Computed values

Formula; Space group; Theory; Result
V3CuCa5O13; No. 176; hybrid DFT (HSE06); theoretical smallest direct band-gap energy Eg,dir 3.34 eV
Sc2Te3; No. 70; DFT (r2SCAN); theoretical smallest direct band-gap energy Eg,dir 0.35 eV
MgAgPS4; No. 33; hybrid DFT (HSE06); theoretical smallest direct band-gap energy Eg,dir 3.17 eV
ScCsTeSe; No. 11; hybrid DFT (HSE06); "theoretical smallest direct band-gap energy Eg,dir 1.65 eV; bandgap calculated with spin–orbit coupling (SOC) 1.47 eV"
Nb2BaO4; No. 19; hybrid DFT (HSE06); theoretical smallest direct band-gap energy Eg,dir 1.53 eV
CrRbO2; No. 166; hybrid DFT (HSE06); theoretical smallest direct band-gap energy Eg,dir 4.26 eV
AlInHgTe4; No. 82; hybrid DFT (HSE06); "theoretical smallest direct band-gap energy Eg,dir 1.76 eV; bandgap calculated with spin–orbit coupling (SOC) 1.46 eV; ρ_calc 5.90 g cm⁻³; formation energy with respect to competing phases -2 meV/atom"
Ga2MgN2; No. 166; hybrid DFT (HSE06); theoretical smallest direct band-gap energy Eg,dir 2.76 eV
Cs3SeS4; No. 5; r2SCAN+rVV10; theoretical smallest direct band-gap energy Eg,dir 1.92 eV
Zr2NaN3; No. 71; DFT (r2SCAN); theoretical smallest direct band-gap energy Eg,dir 1.45 eV
CuPS; No. 62; hybrid DFT (HSE06); theoretical smallest direct band-gap energy Eg,dir 0.71 eV
Ga2Zn2CaBaO7; No. 7; hybrid DFT (HSE06); theoretical smallest direct band-gap energy Eg,dir 3.58 eV